With r2SCAN meta-GGA, we obtain for Pd2SnTb (space group Fm-3m) an ε′(633 nm) of -4.6 and an Im(ε) at 633 nm of 12.

Calculations on KNaPo (space group Pnma) with r2SCAN+rVV10 yield an E above hull of 0.0 meV atom⁻¹, a cohesive energy of 2.56 eV per atom, a density of 4.22 g cm⁻³ and a formation energy with SOC of -0.988 eV per atom.

With r2SCAN+rVV10, we obtain for Li2SrPbSb2 (space group P-3m1) a Sr NQCC (absolute value) of 1.58 MHz, a highest zero-field quadrupole resonance frequency of the Sr nuclei of 0.263 MHz, an electric field gradient (EFG) Vzz at lead nuclei of 1.48 ×10²¹ V/m², a (Vxx − Vyy)/Vzz at the Pb site of 0.00, an electric field gradient (EFG) Vzz at antimony nuclei of 2.18 ×10²¹ V/m² and a (Vxx − Vyy)/Vzz at the Sb site of 0.00.

Calculations on OSeSr2 (space group P2_1/c) with r2SCAN+rVV10 yield an E above hull of 93 meV atom⁻¹, a cohesive energy of 4.98 eV per atom and a density of 4.63 g cm⁻³.

With r2SCAN meta-GGA, we obtain for YbNi2Si2 (space group I4/mmm) a 3p orbital population per Si atom (occupied states) of 3.0 and a DOS-weighted average of E − EF over occupied Si 3p states of -3.66 eV.

With r2SCAN meta-GGA, we obtain for γ-B3BiO6 an average QTAIM charge of Bi of 2.07 e, an average QTAIM charge of B of 2.44 e and an average QTAIM charge of O of -1.57 e.

Calculations on Mg6Rh5Sn (space group Immm) with r2SCAN meta-GGA yield a L* value of 84, a CIELAB red-green coordinate a* of -1, a b* value of 11 and a metric chroma C*ab of 11.

Calculations on α-B3EuO6 with HSE06 hybrid DFT yield a computed smallest direct band-gap energy Eg,dir of 2.84 eV.

With r2SCAN meta-GGA, we obtain for Mg6Pd5In (space group Immm) a G of 29.4 GPa, an elastic modulus (E) of 79.7 GPa, a Poisson's ratio σ of 0.36, a density of 6.60 g cm⁻³, a K of 91.7 GPa and an AU of 5.4.

Calculations on olivine-type GeMg2Se4 with r2SCAN meta-GGA yield a 4s orbital population per Ge atom (occupied states) of 1.3, a centre of gravity of the occupied Ge 4s states with respect to the top of the valence band of -9.35 eV, a 4p orbital population per Ge atom (occupied states) of 2.2, a 4p orbital population per Se atom (occupied states) of 4.9 and a centre of gravity of the occupied Se 4p states with respect to the top of the valence band of -1.99 eV.

With r2SCAN meta-GGA, we obtain for Ca9F14O2 (space group P-3) a G of 35.8 GPa, an elastic modulus (E) of 93.6 GPa, a Poisson's ratio σ of 0.31, a density of 3.01 g cm⁻³, a K of 81.0 GPa and an AU of 0.10.

With r2SCAN meta-GGA, we obtain for Rh2AlSi2 (space group P-3m1) a bulk elastic modulus of 180 GPa.